Simulation summary

crystal	case	functional	remark	closest-neighbor bond length of the C atom, to N [Å]	Q_Bader(C) [e]
interstitial C in a stack of monoclinic HfO2(010) between TiN(001) electrodes with 3.7 more O per nm²	in the electrode's outer plane at interface 1, 9.4×10¹³ per cm²	r2SCAN	one site in one model	1.330	-0.67